PF3⁻ formation via Cu atom loss upon electron attachment to gas-phase Cu(PF3) / ωB97M-V//ωB97X-D3(BJ) (remark: not checked against measurements) / 0 K thermochemical threshold energy 0.62 eV